formula; space group; theory; remark; incompressibility [GPa]
tetragonal Sr₂OTe; P4/nmm, tetragonal; PET-OMAD-S (machine-learned potential); -; 45
orthorhombic VNi₅; Cmmm, orthorhombic; PBEsol; -; 238
tetragonal Sc₂PdRh; P4/mmm, tetragonal; HSE06; -; 132
hexagonal MoAl₅; P6̄2m, hexagonal; HSE06; -; 124
YHfIrZn; F-43m; PBEsol; -; 133
hexagonal SrPdNi₄; P6̄m2, hexagonal; PBEsol; -; 127
cubic CsRbV₂N₄; F4̄3m, cubic; PET-OMAD-S (machine-learned potential); -; 111
tetragonal Ti₂Mn₂Al₃Ga; I4mm, tetragonal; MACE-MPA-0 (machine-learned potential); -; 126
tetragonal CoAg₃Zn₄; P4/mmm, tetragonal; SevenNet-l3i5 (machine-learned potential); -; 103
orthorhombic Sc₂Ga₃AlN₆; Cmmm, orthorhombic; PET-OMAD-S (machine-learned potential); -; 214
rhombohedral Cd₃MgS₃Te; R3m, rhombohedral; LC-ωPBE; -; 61
rhombohedral Au₄SiP; R3̄m, rhombohedral; PBEsol; -; 131
tetragonal SrB₂C₂; P4/mbm, tetragonal; MACE-MPA-0 (machine-learned potential); -; 139
tetragonal Ra₂MgF₆; I4/mmm, tetragonal; PBEsol; -; 63
ScZrGa; P4/nmm; SevenNet-l3i5 (machine-learned potential); doubtful: it relaxed to a cell whose proportions differ from the given one's by over 8%; 76
orthorhombic Co₆Zn₃Si₂Ge; Cmmm, orthorhombic; PBEsol; doubtful: it relaxed to a cell whose proportions differ from the given one's by over 8%; 201